First-principles data

## Sr-Mg-Bi compound SrMg2Bi2 (P-3m1), (0001) surface plane
DFT (r2SCAN) results
γ_surf: 0.53 J/m²

## Nb-V compound Nb4V3 (Fmmm), (001) surface plane
DFT (r2SCAN) results
γ_surf: 2.11 J/m²

## B2 zirconium cobalt (Pm-3m), (221) surface plane
DFT (r2SCAN) results
γ_surf: 2.21 J/m²

## scandium titanium oxide Sc3TiO6 (R-3), (12-32) surface plane
r²SCAN+rVV10 results
γ_surf: 1.65 J/m²

## thallium scandium selenide TlSc4Se3 (P6_3/mmc), (10-11) surface plane
DFT (r2SCAN) results
γ_surf: 0.80 J/m²

## YMoN2 (Pnma), (101) surface
DFT (r2SCAN) results
γ_surf: 2.02 J/m²

## Sc5GeSe5 (C2/m), (001) surface plane
DFT (r2SCAN) results
γ_surf: 0.72 J/m²

## lead telluride Pb2Te3 (C2/c), (110) surface plane
r²SCAN+rVV10 results
remark: perhaps lowered by a distortion
γ_surf: 0.38 J/m²

## CuHg2GaSe4 (I-42m), (110) surface
r²SCAN+rVV10 results
γ_surf: 0.42 J/m²

## lanthanum iridium silicide La27Ir17Si (P1), (-111) surface plane
DFT (r2SCAN) results
γ_surf: 0.78 J/m²

## Sc-Ir-Zn compound Sc4Ir3Zn (I4/mmm), (105) surface plane
DFT (r2SCAN) results
γ_surf: 1.78 J/m²

## FeSbTe (P21/c), (010) surface
DFT (r2SCAN) results
γ_surf: 0.65 J/m²

## hafnium rhodium carbide HfRh3C (Pm-3m), (100) surface plane
r²SCAN+rVV10 results
γ_surf: 1.41 J/m²

## DyAl3 (Pm-3m), (111) surface
DFT (r2SCAN) results
γ_surf: 1.35 J/m²

## zircon lutetium orthovanadate, (100) surface plane
r²SCAN+rVV10 results
γ_surf: 0.84 J/m²

## PbZn16Si7O40 (Cm), (110) surface
DFT (r2SCAN) results
remark: may be polar
γ_surf: 0.84 J/m²

## HoNiGe3 (Cmmm), (100) surface, no spin
DFT (r2SCAN) results
γ_surf: 1.19 J/m²

## hexagonal Cs2NaFeF6, (11-20) surface plane
r²SCAN+U results
γ_surf: 0.37 J/m²

## MoPt2-type WPt2, (110) surface plane
RPBE results
γ_surf: 1.82 J/m²

## FeSiB (C2/m), (11-2) surface plane
DFT (r2SCAN) results
γ_surf: 1.99 J/m²

## orthorhombic barium disilicide (Pnma), (100) surface plane
DFT (r2SCAN) results
γ_surf: 0.53 J/m²

## Rb2GeSe3 (C2/m), (11-1) surface plane
r²SCAN+rVV10 results
γ_surf: 0.21 J/m²

## calcium scandium telluride CaSc2Te4 (P2/m), (10-1) surface plane
r²SCAN+rVV10 results
remark: may be polar
γ_surf: 0.58 J/m²

## As2Se2S (C2/m), (102) surface plane
r²SCAN+rVV10 results
γ_surf: 0.25 J/m²

## YNiGa4 (Cmcm), (112) surface, no spin
DFT (r2SCAN) results
γ_surf: 1.07 J/m²

## zinc titanium nitride (P3m1), (01-11) surface plane
DFT (r2SCAN) results
remark: may be polar
γ_surf: 1.52 J/m²

## CaTi2O5 (Pmmn), (010) surface
DFT (r2SCAN) results
γ_surf: 0.85 J/m²

## lithium tungsten oxide LiWO3 (R3c), (01-15) surface plane
DFT (r2SCAN) results
γ_surf: 1.33 J/m²

## potassium copper niobium selenide K2CuNbSe4 (Fddd), (001) surface plane
r²SCAN+rVV10 results
γ_surf: 0.19 J/m²

## Te2O3F2 (P-1), (1-10) surface
r²SCAN+rVV10 results
γ_surf: 0.34 J/m²

## kesterite-type copper magnesium tin sulfide, (213) surface plane
DFT (r2SCAN) results
remark: may be polar
γ_surf: 0.58 J/m²

## sodium silver fluoride Na2AgF4 (P2_1/c), (11-2) surface plane
DFT (r2SCAN) results
γ_surf: 0.38 J/m²